Zr$_{2}$CoNiPd$_{2}$Ge$_{3}$ (Amm2) by rSCAN (remark: doubtful: it includes the strain energy of another functional's geometry) => energy of mixing ΔE$_{mix}$ (reference states: Zr$_{2}$CoPd$_{3}$Ge$_{3}$ and Zr$_{2}$CoNi$_{3}$Ge$_{3}$, both in space group Amm2) 13.69 meV atom⁻¹
Zr$_{2}$CoNi$_{2}$PdGe$_{3}$ (Amm2) by r2SCAN (remark: doubtful: the cell and its end members may not have kept one structure) => energy of mixing ΔE$_{mix}$ (reference states: Zr$_{2}$CoPd$_{3}$Ge$_{3}$ and Zr$_{2}$CoNi$_{3}$Ge$_{3}$, both in space group Amm2) -8.435 meV atom⁻¹